Crystal & Case & Theory & Remark & Thermodynamic threshold (T = 0 K) [eV] \\
\hline
process ZrF3(OH)(g) + e⁻ → ZrF2(OH)(g) + F⁺(g) + 2e⁻ & - & B2GP-PLYP-D3(BJ)//ωB97X-D3(BJ) & not checked against measurements & 24.07 \\
the gas-phase dissociative electron attachment e⁻ + GaH → Ga⁻ + H & - & CCSD(T)//ωB97X-D3(BJ) & not checked against measurements; an atom's spin-orbit lowering may be too small & 2.55 \\
gas-phase dissociative electron attachment e⁻ + MeOH → CH2OH⁻ + H & parent molecule: methanol & PBE0-D3(BJ)//ωB97X-D3(BJ) & not checked against measurements & 4.31 \\
the gas-phase ion-pair formation e⁻ + CHBr → CH⁺ + Br⁻ + e⁻ & - & r²SCAN-D4//ωB97X-D3(BJ) & not checked against measurements; a ground state's spin is unsure & 11.29 \\